- K2SiO3 (potassium metasilicate) [Cmcm]: DFT-r2SCAN magnetization M 0.00 Bohr magnetons per atom
- C1 Cl1 Pa1 [P4/nmm]: r2SCAN+rVV10 magnetization M 0.00 Bohr magnetons per atom